* Lu$_2$ScAlO$_6$ (space group R3): MACE-MPA-0 (machine-learned potential) shear modulus (Hill average) 83.09 GPa, Young's modulus (Hill average) 214.9 GPa, elastic constant C11 311.7 GPa, elastic constant C12 145.4 GPa, elastic constant C13 106.0 GPa, elastic constant C33 243.8 GPa
* In$_2$GaSb$_3$ (space group Imm2): PET-MAD-S 1.6 (machine-learned potential) shear modulus (Hill average) 23.22 GPa, Young's modulus (Hill average) 59.22 GPa, Poisson's ratio (Hill average) 0.275, Vickers hardness (empirical estimate) 3.506 GPa, longitudinal speed of sound in a polycrystal 3.657 km/s, transverse speed of sound in a polycrystal 2.037 km/s